DFT-r2SCAN predicts that orthorhombic Ca-Mg-Ni compound Ca$_{2}$MgNi$_{2}$ in No. 71 has a spectral width of the hyperbolic regime of 0.00 eV and an interband ε$_{2}$ averaged over 800–2500 nm of 27.
DFT-r2SCAN predicts that tetragonal Ru-Ga-Al compound Ru$_{2}$GaAl in No. 123 has a spectral width of the hyperbolic regime of 0.00 eV and an interband ε$_{2}$ averaged over 800–2500 nm of 6.2.
DFT-r2SCAN gives hexagonal calcium rhodium nitride Ca$_{3}$RhN$_{3}$ in No. 176 a spectral width of the hyperbolic regime of 0.34 eV and an interband ε$_{2}$ averaged over 800–2500 nm of 4.7.
DFT-r2SCAN predicts that orthorhombic strontium palladium gold germanide Sr$_{3}$Pd$_{2}$Au$_{2}$Ge$_{4}$ in No. 71 has a spectral width of the hyperbolic regime of 0.43 eV and an interband ε$_{2}$ averaged over 800–2500 nm of 25.
r2SCAN+rVV10 predicts that tetragonal Ca-Zr-Bi compound CaZrBi in No. 129 has a spectral width of the hyperbolic regime of 0.25 eV and an interband ε$_{2}$ averaged over 800–2500 nm of 10.
DFT-r2SCAN predicts that hexagonal titanium aluminum phosphide Ti$_{6}$AlP$_{2}$ in No. 189 has a spectral width of the hyperbolic regime of 0.00 eV and an interband ε$_{2}$ averaged over 800–2500 nm of 40.
r2SCAN+rVV10 predicts that tetragonal niobium sulfide Nb$_{2}$S in No. 129 has a spectral width of the hyperbolic regime of 0.00 eV and an interband ε$_{2}$ averaged over 800–2500 nm of 45.
DFT-r2SCAN predicts that tetragonal Y-Sc-Cu compound YSc$_{4}$Cu$_{5}$ in No. 123 has a spectral width of the hyperbolic regime of 0.00 eV and an interband ε$_{2}$ averaged over 800–2500 nm of 27.